| compound | system | theory | remark | result |
|---|---|---|---|---|
| reaction Ru(dmpd)2* → Ru(CH3C(CH2)CC(CH2)CH3)(dmpd)* + H* on Ru(10-11) | dmpd: 2,4-dimethylpentadienyl | harmonic transition-state theory on optB88-vdW//rev-vdW-DF2 | the same calculation in rev-vdW-DF2 missed its lab check on barriers; the barrier may be far too high, as the path may not begin at the reactant's lowest pose | log₁₀ of the forward rate constant kf (s⁻¹) at 200 °C 5.1; log₁₀ of the forward rate constant kf (s⁻¹) at 300 °C 6.3; log₁₀ of the forward rate constant kf (s⁻¹) at 400 °C 7.3; log10 of the reactive sticking probability at 300 °C 0.0 |
| (101) face of alpha-cristobalite SiO2 carrying 4.9 hydroxyls per square nanometre as single silanols | C atom (in C8H17CoN2; bonded to 3 H and C; C-C 1.52 Å; one of 4 alike) of the adsorbed product of the step O-H* + Co(iPr-amd)2 → O-Co(iPr-amd)* + HiPr-amd (iPr-amd = N,N'-diisopropylacetamidinato), coverage 0.61 per nm² | r²SCAN ΔSCF on r²SCAN+rVV10 geometries | not checked against measurements; the product may have lower forms | C 1s CLS relative to C coordinated to 4 H in an isolated CH4 molecule -0.76 eV; C 1s BE shift, initial-state part (reference: C bonded to 4 H in gas-phase CH4) 0.54 eV; core-hole screening part of the C 1s CLS relative to C coordinated to 4 H in an isolated CH4 molecule -1.30 eV |
| reconstructed F-terminated a-Al2O3 surface | one impact of a neutral 25 eV Ar atom, incident along the normal, on a line that passes 0.41 Å from Al 1.6 Å below the top and 1.94 Å from O 0.8 Å below the top, slab at 0 K | r²SCAN molecular dynamics | not checked against measurements; one trajectory, not a mean; a learned potential made the glass | exit energy of the reflected Ar 1.51 eV; fraction of incident energy retained by the reflected Ar 6.0 %; angle of emergence of the backscattered Ar from the normal 40 deg; angle between the incoming and outgoing velocity vectors of the reflected argon 140 deg |
| amorphous HfO2 with 6.7 F per nm² | etch step *HfF5 + HF(g) → *HfF5-F + H (on 1 O) (HF splitting its H-F bond), at a site where one Hf atom starts bonded to F at 1.89, F at 2.06, F at 2.09, F at 2.15, F at 2.16, O at 1.96 Å, 1.19 nm² cell | r²SCAN+rVV10 | one patch of a glass that a learned potential made; one site of one small amorphous model; the surface is metastable, as it has a lower form | ZPE(TS) − ZPE(adsorbed state) -0.09 eV; change in zero-point energy from the separated reactants to the transition state -0.02 eV; zero-point energy change upon adsorption prior to reaction 0.08 eV; ΔE_ZPE for the reaction, from isolated reactants to product 0.08 eV |
| tungsten interstitial in amorphous Ti37Al27C36 | relaxed from the largest voids, mean over sites | RPBE on r²SCAN geometries | not checked against measurements; a learned potential made the glass; an estimate, as the glass settled further at some sites | solution energy relative to bulk W 0.98 eV |
| unsupported 10-cation-layer (111) slab cleaved from ferroelectric o-ZrO2 (Pca21) | polar axis c, with 4 H2O taken up on each face and 1 × (H⁺ taken off on the positive face and H⁺ added on the negative face) per 46 Å² cell | r²SCAN+rVV10 | not checked against measurements; the bare film is only metastable; some molecules are loosely bound and turn easily; sensitive to the arrangement of H | ionisation energy change ΔIE from the bare film (bulk band-edge reference, two-face average) -1.58 eV |
| rutile GeO2 | substitutional technetium on the germanium site (TcGe), charge +2, spin 1/2, about D2h symmetry, nucleus: Tc with 6 O at 1.88 Å, part of the defect and with the most spin | r²SCAN on HSE06 geometries | - | Voronoi spin population of the atom 0.825 electrons |
| elementary step Ta(CH3O)2(NH2)* → Ta(CH3O)2(NH)* + H* on the N-terminated (10-11) surface of ε-phase TaN | - | rev-vdW-DF2 | this method missed its lab check; the barrier may be too low, as DFT didn't follow the whole path | forward barrier Ea,fwd, referenced to the adsorbed reactant 0.59 eV |
| Zn diffusion within the Σ5 symmetric tilt grain boundary with (210) boundary plane and [001] tilt axis in fcc Rh | - | RPBE | the same calculation in r2SCAN missed its lab check | ΔE_seg (reference: most stable solute site in bulk Rh, negative = segregation favored) -0.24 eV |
| Si vacancy on the Si termination of C11b-phase MoSi2(101) | ideal cut, lowest-energy termination | r2SCAN | not checked against measurements; this ideal face wouldn't be stable in equilibrium; may not be converged with the cell's size | effective formation energy (stoichiometric bulk reference, 300 °C) 1.68 eV |
| otherwise hydrogen-terminated Si(110) surface | reaction Ge2H5* + H* → GeH2* + GeH4(g) (elimination from an adsorbed fragment; the group's GeH3 leaves with the other site's H, and its Ge atom bonds to that site) at two bonded surface atoms (Si-Ge2H5 and Si-H), 1.25 nm² cell | r²SCAN+rVV10 | - | equilibrium length of the product's newly created Ge-Si bond 2.39 Å |
| surface reaction AlClI3* → AlClI2* + I* over η2-CuAl(001) (Al/Cu termination, b < c < a setting) | - | rev-vdW-DF2 | this method missed its lab check | forward barrier Ea,fwd, referenced to the adsorbed reactant 0.01 eV |